TiI4/Ir(111), clean surface, molecular adsorbate, areal density 0.98 nm⁻² by rev-vdW-DF2 (remark: partly dissociated, with a bond stretched by over 18%; at best metastable, as a reacted form is lower in r2SCAN+rVV10) → minimum Ti-Ir distance between adsorbate Ti and surface Ir 2.31 Å
a-SiO2 (4.1 OH/nm²), SiCl4 adsorbed, surface cell area 1.45 nm², p = 10 Pa by transition-state theory on HSE06-D3(BJ)//r2SCAN+rVV10 (remark: not checked against measurements; one patch of a glass that a learned potential made; the reference surface relaxed to a lower form; the slab has a lower form) → log10(θ) at adsorption-desorption equilibrium for the intact molecule, 250 °C, reactions ignored -5.3
gas-phase protolysis Rh(cod)Cp + CH3OH → Rh(CH3O)(cod) + CpH, cod: 1,5-cyclooctadiene by PBE0-D3(BJ)//ωB97X-D3(BJ) (remark: the same calculation in ωB97M-V missed its lab check on transition metals' reaction enthalpies) → enthalpy of reaction at 298 K 159.0 kJ/mol
the C11b MoSi2(110) / 7.1 C atoms per nm² / C11b MoSi2(110) junction, listed from the bottom up, close-packed rows parallel by DFT-r2SCAN (remark: an idealized interface; a lower structure may exist) → areal Bader charge density of the C -7.8 e/nm²
Co/Si-terminated CoSi2(110) with one Si atom 3.8 Å below the surface replaced by Mo by BEEF-vdW on rescaled rev-vdW-DF2 geometries (remark: the same calculation in rev-vdW-DF2 missed its lab check on pure metals) → substitution energy E_sub (Mo on the Si site, elemental solid reference states) 0.78 eV
beta-Si3N4, Au_{i}, charge-state-specific ground-state geometry by DD-r2SCAN (remark: not checked against measurements) → relaxation volume in charge state 0 5.4 Å3
the gas-phase dissociative ionization e⁻ + SiH3(OPh) → SiH2(OPh) + H⁺ + 2 e⁻ by ωB97M-V//ωB97X-D3(BJ) (remark: not checked against measurements) → Eth (thermochemical, 0 K) 17.41 eV
the aqueous reaction HCl + Sn(OH)3(OIn(OH)2(H2O)) → In(OH)3(H2O) + SnCl(OH)3, undissociated molecules at 1 mol/L in pure water, no explicit solvent by ωB97M-V/C-PCM//B3LYP-D4 (remark: checked against only a few measurements) → change in Gibbs energy on reaction at 25 °C -46.8 kJ/mol
bare Mo(110) surface, reaction PhPO3H2 → C6H6O3P* + H* (by O-H scission; PhPO3H2 = phenylphosphonic acid), surface cell area 1.12 nm², p = 10 Pa by transition-state theory on optB88-vdW//r2SCAN+rVV10 (remark: r2SCAN+rVV10 missed its lab check on sticking probabilities) → decadic logarithm of the reverse reaction rate constant, k in s⁻¹, at 250 °C -4.8, log10 of the reactive sticking coefficient at 250 °C 0.0
hydroxylated β-Ga2O3(010), with 5.8 terminal OH and 5.8 bridging OH per nm², after replacing 0.7 OH per nm² by Br, 1.37 nm² cell by HSE06//r2SCAN+rVV10 → vacuum level offset between the modified and unmodified surfaces (modified minus unmodified), referenced to the bulk-like region of the slab 0.33 eV
low-density non-crystalline InGaZnO4 (mass density 4.75 g/cm³), O atom (bonded to 1 In and 2 Zn; 2.24 Å from the defect) at interstitial H (charge -1; as a hydroxyl; nearest metals Ga at 2.3 Å, Zn at 2.4 Å, In at 2.6 Å, Zn at 2.9 Å and In at 3.0 Å) by HSE06 on r2SCAN geometries (remark: such values missed their lab check; a learned potential made the glass; metals trap two of the electrons, and in HSE06 such forms are almost never as stable as charge +1) → ¹⁷O quadrupole coupling constant (C_Q) 4.64 MHz
OsAl (Pm-3m), Cl trapped at a vacancy of Os, Cl next to 8 Al and 5 Os by RPBE on rescaled r2SCAN geometries (remark: not checked against measurements) → interstitial Cl–vacancy binding energy without zero-point correction (positive = attractive) 4.33 eV, Cl–vacancy binding energy (relative to interstitial Cl, positive for attraction, with r2SCAN ZPE correction) 4.37 eV
RuH(PF3)4 → RuH(PF3)3 + PF3 (gas phase) by ωB97M-V//ωB97X-D3(BJ) (remark: not checked against measurements) → bond strength (BDE, 0 K) 1.74 eV
SiCH2CHCH2 adsorbed on Si-terminated PtSi(011) (axes b < a < c) by rev-vdW-DF2 → nearest surface Si distance from adsorbate C 1.93 Å, minimum Si(ads)-Si(surf) bond distance 2.46 Å, nearest surface Pt distance from adsorbate Si 2.50 Å, C–H bond length in the adsorbate 1.10 Å, maximum C-C bond length within the adsorbate 1.56 Å, C–Si bond length in the adsorbate 1.92 Å
a-TiO2 (4.1 OH/nm²), tetrakis(dimethylamido)hafnium adsorbed on a full inhibitor layer of bis(dimethylamino)dimethylsilane (bound by SiMe2(NMe2)2 + H* → SiC4H12N* + C2H7N; 2.0 per nm²), less one molecule per cell,, 1.46 nm² periodic slab model by HSE06-D3(BJ)//r2SCAN+rVV10 (remark: not checked against measurements; one patch of a glass that a learned potential made) → molecular adsorption energy (negative if bound) -2.00 eV
C_N at the 180° (21-30) domain wall in wurtzite AlN, defect of charge -1, one per 82 Å² of domain wall, +2% biaxial strain at right angles to the polar axis, IDB* advancing by moving its pre-existing kinks (one every 2½ cells) by LDA on r2SCAN+rVV10 geometries (remark: not checked against measurements; uncorrected for its images' field, which can attract the wall) → Ea for the wall step through the defect, easier direction 0.620 eV, harder-direction activation barrier for a domain-wall step across the defect 0.620 eV, overall activation energy for the domain wall to cross the defect, easier direction 0.804 eV, largest overall uphill energy for the domain wall to get past the defect, harder of the two directions 0.817 eV
reactant complex (RC) of the protolysis CuI(g) + N2H4(g) → Cu(NH2NH)(g) + HI(g), singlet spin state by r2SCAN-D4//ωB97X-D3(BJ) (remark: not checked against measurements) → enthalpy relative to the separated reactants at 298 K -166.4 kJ/mol
gas-phase protolysis MoCp(CO)2(NO) + N2H4 → Mo(NH2NH)(CO)2(NO) + CpH by r2SCAN-D4//ωB97X-D3(BJ) (remark: the same calculation in ωB97M-V missed its lab check on activation energies; the saddle lies below the separated products) → activation enthalpy ΔH‡ at 298 K for the singlet pathway from isolated reactants 85.7 kJ/mol
Hf0.5Zr0.5O2 (polar orthorhombic Pca2₁) doped with Cd on 9.38% of the cation sublattice and charge-balanced by vacancies on 4.69% of O sites, zero stress, single Zr15Hf14Cd3O61 SQS, homogeneous polarization switching via Pbcm, O ions crossing the cation planes by r2SCAN+rVV10 (remark: not checked against measurements; the polar phase is strongly distorted; a more distorted form of the stress-free polar phase is lower) → polarisation switching barrier 183.8 meV per formula unit, reaction energy of polarization switching, E_final − E_initial, without dopant rearrangement 52.3 meV per formula unit, Psp (half the switching charge along c) 71.8 μC cm⁻²
Ta at the Σ3 (111)[1-10] symmetric tilt grain boundary (coherent twin) in fcc Cu, substituting for Cu, 6.02 solute atoms per nm² by DFT-r2SCAN (remark: the solute's site lies off the boundary plane) → nearest-neighbour Ta–Cu spacing (minimum) 2.53 Å, QTAIM (Bader) atomic charge of the Ta solute 1.17 e, grain boundary expansion relative to the clean boundary, measured along the boundary normal 0.24 Å
cleavage of adsorbed SiBr3I into adsorbed SiBr3 and one I adatom on the Si-terminated (021) face of TiSi2 in the C49 structure (lattice constants ordered a < c < b) by r2SCAN+rVV10//rev-vdW-DF2 (remark: not checked against measurements) → energy change of the surface reaction, each species adsorbed on its own -1.67 eV
SiHCl2(a) → SiCl2(a) + H(a) on Ti5Si3(0001)-Si/Ti by rev-vdW-DF2 (remark: not checked against measurements; the program warned about an electronic state) → energy change of the surface reaction, each species adsorbed on its own -0.97 eV
OH adsorbed on the (110) facet of Al3Ti with Al as the terminating layer by optB88-vdW//rev-vdW-DF2 (remark: the same calculation in rev-vdW-DF2 missed its lab check) → E_form using H2O gas and H2 gas as references -1.36 eV
the transition state of the gas-phase protolysis CoCp2 + CH3OH → Co(CH3O)Cp + CpH, quartet path by ωB97X-D3(BJ) → breaking cobalt–carbon bond distance 2.40 Å, MBO of the breaking Co–C bond 0.69, breaking hydrogen–oxygen bond distance 1.35 Å, MBO of the breaking H–O bond 0.28, d(Co–O) of the forming bond 1.90 Å, forming-bond Co-O Mayer BO 0.58
AlN(10-10) (clean surface), C atom (bonded to 3 H and N; one of 2 alike) of intact adsorbed HNMe2, at a coverage of 1.08/nm² by PBEsol ΔSCF on r2SCAN+rVV10 geometries (remark: its lab check passed, but had no case like this) → C 1s BE (vs. E_vac of the adsorbate-free surface, one-point calibration to experiment) 291.39 eV
a-In–Ga–Zn–O with cation ratio In:Ga:Zn = 10:1:1, O atom (bonded to 2 In, 1 Ga and 1 Zn at 1.82 to 2.17 Å), no defects, quench #1 by HSE06 on r2SCAN geometries (remark: such values missed their lab check; a learned potential made the glass) → ¹⁷O quadrupole coupling constant (C_Q) -2.22 MHz
ZrSiO4 (I41/amd), vacancy of Zr, charge -3, spin 1/2, about Cs symmetry, nucleus: Zr with 8 O at 1.97 to 2.38 Å, 2.37 Å from the atom with the most spin by r2SCAN on HSE06 geometries (remark: this charge is never the stable one; the state is in doubt; the isotropic part is numerically unsure by about 3 MHz; the isotropic part lacks core polarization; in a test radical the isotropic part was over 25% off the all-electron value) → ⁹¹Zr isotropic hyperfine coupling constant 7.28 MHz
dissociation of gas-phase AlHF⁺ into AlH⁺ and F by ωB97M-V//ωB97X-D3(BJ) (remark: not checked against measurements) → D(0 K) 5.69 eV
regular Al-O bond near the interface of Al2O3 on Ge(001), 0.9 Å into the amorphous Al2O3 from interface 1, the upper (001) face of Ge against Al2O3, total charge 0, reaction: Al-O + H2 → Al-H + H-O by DFT-r2SCAN (remark: one path at one site in one model; not checked against measurements) → Ea,fwd 2.28 eV
a-In–Ga–Zn–O with cation ratio In:Ga:Zn = 4:1:1, O atom (of a hydroxyl; neighbours Zn at 2.04 Å (which has 4 O), In at 2.15 Å (6 O), In at 2.18 Å (6 O); H at 1.023 Å; 1.02 Å from the defect) at interstitial H (charge -1; as a hydroxyl; nearest metals In at 2.4 Å, Zn at 2.6 Å, In at 2.8 Å, In at 2.8 Å and In at 3.1 Å) by LAK ΔSCF on r2SCAN geometries (remark: a learned potential made the glass; metals trap two of the electrons, and in HSE06 such forms are almost never as stable as charge +1; includes a lasting rearrangement of the glass; without the cell's charged background, about 0.2 eV higher per unit of positive charge) → O 1s core-level shift (CLS) from the mean O binding energy in the pristine film 0.64 eV
bare Ru(0001) surface, reaction Ti(NMe2)4 → Ti(NMe2)3* + NMe2* (Ti(NMe2)4 = tetrakis(dimethylamido)titanium) at a full inhibitor layer of aniline (bound by aniline → C6H6N* + ½ H2; 1.9 per nm²), surface cell area 1.57 nm², p = 10 Pa by transition-state theory on optB88-vdW//r2SCAN+rVV10 (remark: not checked against measurements; from a constrained structure, not a true saddle; the product can fall back, so it assumes a further step that takes 1 s; with estimated vibrations) → log10(r_net / s⁻¹) per site at 150 °C, competing reactions neglected -13.0, log10(r_net / s⁻¹) per site at 250 °C, competing reactions neglected -14.4, log10(r_net / s⁻¹) per site at 350 °C, competing reactions neglected -15.3
amorphous In-Zn-O with In:Zn = 1:3, O atom (of a hydroxyl; neighbours Zn at 1.97 Å (which has 4 O), Zn at 2.17 Å (5 O), Zn at 2.37 Å (5 O); H at 0.985 Å; 0.98 Å from the defect) at interstitial H (charge -1; as a hydroxyl; nearest metals Zn at 2.3 Å, Zn at 2.4 Å, Zn at 2.5 Å, Zn at 2.7 Å and Zn at 2.9 Å) by DFT-r2SCAN (remark: such values missed their lab check; a learned potential made the glass; it may ionize in a larger cell; metals trap two of the electrons, and in HSE06 such forms are almost never as stable as charge +1; includes a lasting rearrangement of the glass; the sign means little, as η is near 1) → ¹⁷O quadrupole coupling constant (C_Q) 5.18 MHz, η (EFG) 1